formula & space group & theory & bulk modulus [GPa] \\
\hline
trigonal H$_{6}$K$_{2}$Si & - & PET-OMAD-S (machine-learned potential) & 19 \\
Ge$_{3}$O$_{2}$Sc$_{4}$Y$_{2}$ & I4/mmm, no. 139 & PBEsol & 103 \\
NiAuAgIn2 & P3m1 & PBEsol & 105 \\
AgGaTe$_{3}$Zn & Cm, no. 8 & MACE-MPA-0+D3(BJ) (machine-learned potential) & 46 \\